First-principles data

surface reaction [Al(N(CH3)2)F]_ad → [Al(N(CH3)2)]_ad + F_ad on γ-TiAl(110) terminated by Al
functional: RPBE//rev-vdW-DF2
barrier height from the adsorbed reactant to the transition state: 1.00 eV

C2H2* decomposition to CHC* + H* on the Si termination of C49-TiSi2(021) in the a < c < b cell setting
functional: optB88-vdW//rev-vdW-DF2
remark: the same calculation in rev-vdW-DF2 missed its lab check
barrier height from the adsorbed reactant to the transition state: 0.56 eV
E_TS relative to the gas-phase reactant: -1.78 eV

*CH3I → *CH3 + *I over Cu(111)
functional: RPBE//rev-vdW-DF2
remark: the reactant is unbound in this method, so this means little
barrier height from the adsorbed reactant to the transition state: 0.76 eV

reaction Ru(cymene)(tmm)* → Ru(cyclo[C(CH(CH3)2)CHCHC(CH2)CHCH])(tmm)* + H* on Ru(0001) precovered with 5.0 H per nm², 1.59 nm² cell, cymene: p-cymene, tmm: trimethylenemethane
functional: r2SCAN+rVV10//rev-vdW-DF2
remark: the same calculation in rev-vdW-DF2 missed its lab check on clean surfaces' barriers; the search may have missed a lower arrangement of the layer
barrier height from the adsorbed reactant to the transition state: 0.27 eV
TS energy shift, covered minus clean surface, gas-referenced: 0.11 eV

the reaction CNH2* → NH2* + C* on Si-terminated TaSi2(10-12)
functional: r2SCAN+rVV10//rev-vdW-DF2
remark: the same calculation in rev-vdW-DF2 missed its lab check; the surface itself rearranges
barrier height from the adsorbed reactant to the transition state: 1.20 eV

*SiHF3 → *SiHF2 + *F over Mo(110)
functional: RPBE//rev-vdW-DF2
remark: the path may rise further; it probably has a faster way to split; only an estimate, as no saddle converged; the reactant is unbound in this method, so this means little; the top lies below the separated reactants or products
barrier height from the adsorbed reactant to the transition state: -0.05 eV

CH3* ⟶ CH2* + H* at the Ni-terminated (100) facet of δ-phase Ni2Si (lattice constants b < a < c)
functional: optB88-vdW//rev-vdW-DF2
remark: the same calculation in rev-vdW-DF2 missed its lab check; the saddle has no imaginary mode on a rigid slab
barrier height from the adsorbed reactant to the transition state: 0.74 eV

elementary step CH3OH* → CH2OH* + H* at the N/Ti-terminated (100) surface of TiN
functional: RPBE//rev-vdW-DF2
barrier height from the adsorbed reactant to the transition state: 1.73 eV
E_TS relative to the gas-phase reactant: 1.59 eV

reaction Hf(N(CH3)2)2(NH)* → Hf(N(CH3)2)2* + NH* on Hf/N-terminated HfN(100)
functional: RPBE//rev-vdW-DF2
remark: the program warned about an electronic state
barrier height from the adsorbed reactant to the transition state: 2.00 eV

reaction H2* → 2 H* on Si-terminated CoSi2(111) precovered with 8.1 Cl per nm², 1.12 nm² cell
functional: RPBE//rev-vdW-DF2
remark: the surface itself rearranges; DFT didn't follow the whole path
barrier height from the adsorbed reactant to the transition state: 1.37 eV
reverse activation energy relative to the separately adsorbed products: 1.44 eV
E_TS relative to the gas-phase reactant: 1.38 eV

decomposition of adsorbed BC to B and C adatoms on the Al-terminated (110) face of Al3Ta
functional: rev-vdW-DF2
remark: this method missed its lab check
barrier height from the adsorbed reactant to the transition state: 2.13 eV

CCHCHCHC* → CHCHCHC* + C* on Si-terminated Mo3Si(110)
functional: rev-vdW-DF2
remark: this method missed its lab check; the barrier may be too low, as DFT didn't follow the whole path
barrier height from the adsorbed reactant to the transition state: 1.53 eV

on-surface decomposition Ni(CH3N(CH3)CH2C(CH3)O)* → Ni* + CH3N(CH3)CH2C(CH3)O* over Ni/Si-terminated NiSi(111)
functional: rev-vdW-DF2
remark: this method missed its lab check; the barrier may be too low, as DFT didn't follow the whole path
barrier height from the adsorbed reactant to the transition state: 0.74 eV

surface reaction SiCl2* → SiCl* + Cl* on the Si-terminated MnP-type RhSi(011) surface (axes b < a < c)
functional: rev-vdW-DF2
remark: this method missed its lab check
barrier height from the adsorbed reactant to the transition state: 0.29 eV
E_TS relative to the gas-phase reactant: -2.42 eV

the reaction SiFCH3* → CH3* + SiF* on Co/Si-terminated CoSi(100)
functional: RPBE//rev-vdW-DF2
barrier height from the adsorbed reactant to the transition state: 1.08 eV

the reaction Mo(HCl)(NH)Cl2* → Mo(NH)Cl2* + HCl* on Mo/N-terminated β-Mo2N(001)
functional: optB88-vdW//rev-vdW-DF2
remark: the same calculation in rev-vdW-DF2 missed its lab check
barrier height from the adsorbed reactant to the transition state: 0.22 eV

reaction Rh(C2H4)2(Cp)* → Rh(cyclo[CCHCHCHCH])(C2H4)2* + H* on Al/Rh-terminated RhAl(110)
functional: rev-vdW-DF2
remark: this method missed its lab check
barrier height from the adsorbed reactant to the transition state: 0.49 eV
E_TS relative to the gas-phase reactant: -0.29 eV

dissociation step SiOC(CF3)(CHC(CF3)(O))(a) → hfac(a) + Si(a) at the (211) face of Ir, hfac: hexafluoroacetylacetonate
functional: rev-vdW-DF2
remark: this method missed its lab check
barrier height from the adsorbed reactant to the transition state: 1.22 eV

the reaction Ti(CH2)* → Ti* + CH2* on Si-terminated TiSi(210) (axes b < c < a)
functional: RPBE//rev-vdW-DF2
barrier height from the adsorbed reactant to the transition state: 0.53 eV

the reaction CH3CH* → CH2CH* + H* on Si-terminated hexagonal MoSi2(10-11)
functional: r2SCAN+rVV10//rev-vdW-DF2
remark: the same calculation in rev-vdW-DF2 missed its lab check
barrier height from the adsorbed reactant to the transition state: 0.87 eV

the reaction SiFN(CH3)2* → N(CH3)2* + SiF* on Si-terminated NbSi2(10-12)
functional: RPBE//rev-vdW-DF2
remark: the barrier may be too low, as DFT didn't follow the whole path
barrier height from the adsorbed reactant to the transition state: 0.28 eV

the reaction RuO(OH)* → RuO2* + H* on Al-terminated RuAl(100)
functional: optB88-vdW//rev-vdW-DF2
remark: the same calculation in rev-vdW-DF2 missed its lab check
barrier height from the adsorbed reactant to the transition state: 1.07 eV

Me-amd loss from adsorbed Al(Me-amd)(CH3), giving Al(CH3)* + Me-amd*, on Al/Ir-terminated IrAl(110), Me-amd: N,N'-dimethylacetamidinate
functional: optB88-vdW//rev-vdW-DF2
remark: the same calculation in rev-vdW-DF2 missed its lab check; the saddle has no imaginary mode on a rigid slab
barrier height from the adsorbed reactant to the transition state: 0.36 eV

*CH3N(CH2)CH3 → *CH3N(CH)CH3 + *H over Co(0001)
functional: optB88-vdW//rev-vdW-DF2
remark: the same calculation in rev-vdW-DF2 missed its lab check
barrier height from the adsorbed reactant to the transition state: 0.61 eV

the reaction cyclo[CH2CH2CH2CH2CHCH]* → cyclo[CH2CH2CH2CHCHCH]* + H* on Si-terminated tetragonal WSi2(112)
functional: optB88-vdW//rev-vdW-DF2
remark: the same calculation in rev-vdW-DF2 missed its lab check
barrier height from the adsorbed reactant to the transition state: 0.64 eV
E_TS relative to the gas-phase reactant: -0.73 eV

splitting of chemisorbed CHNH into adsorbed CNH and a hydrogen adatom on Si-terminated Mo5Si3(110)
functional: rev-vdW-DF2
remark: this method missed its lab check; the barrier may be too low, as DFT didn't follow the whole path; a much lower path may exist
barrier height from the adsorbed reactant to the transition state: 1.30 eV

surface decomposition of CH3CNC(CH2)CH2* to CH2C(CH2)NCCH2* + H* on the Al termination of θ-CuAl2(001)
functional: RPBE//rev-vdW-DF2
remark: the surface itself rearranges
barrier height from the adsorbed reactant to the transition state: 1.02 eV

reaction CH2CHCHC* → CHCHCHC* + H* on Si-terminated ZrSi2(021) (axes c < a < b)
functional: r2SCAN+rVV10//rev-vdW-DF2
remark: the same calculation in rev-vdW-DF2 missed its lab check
barrier height from the adsorbed reactant to the transition state: 1.22 eV

decomposition of adsorbed CH2CO to adsorbed CH2 and adsorbed CO on the Rh(211) surface
functional: RPBE//rev-vdW-DF2
remark: the top lies below the separated reactants or products
barrier height from the adsorbed reactant to the transition state: -0.20 eV
E_TS relative to the gas-phase reactant: -1.12 eV

fragmentation Ta(HF)NF2(a) → TaNF2(a) + HF(a) on (10-11)-oriented ε-TaN with nitrogen termination
functional: RPBE//rev-vdW-DF2
remark: freeing the products takes more than this barrier; a reactant or product has no intact minimum; further bonds break past the saddle
barrier height from the adsorbed reactant to the transition state: 0.05 eV

CH3OH* dissociation to CH3O* + H* over the Ru/Si-terminated CsCl-type RuSi(110) slab
functional: rev-vdW-DF2
remark: this method missed its lab check
barrier height from the adsorbed reactant to the transition state: 0.69 eV
E_TS relative to the gas-phase reactant: 0.10 eV

reaction NiO(Cp)* → NiO* + (Cp)* on Ni(111)
functional: r2SCAN+rVV10//rev-vdW-DF2
remark: the same calculation in rev-vdW-DF2 missed its lab check
barrier height from the adsorbed reactant to the transition state: 0.46 eV